DFT results

Task: estimate the r2SCAN on HSE06 geometries result for Sb_Y in bixbyite Y2O3 (charge -3, spin 1/2, on the Y site with 6 O at a mean 2.28 Å, about C2 symmetry, nucleus: Y with 6 O at 2.18 to 2.37 Å, 3.29 Å from the atom with the most spin, mean of 2 alike) (remark: this charge is never the stable one; the isotropic part lacks core polarization).
Answer: A_iso(⁸⁹Y) -4.75 MHz and ⁸⁹Y uniaxial hyperfine constant (A∥ − a_iso)/2 -0.78 MHz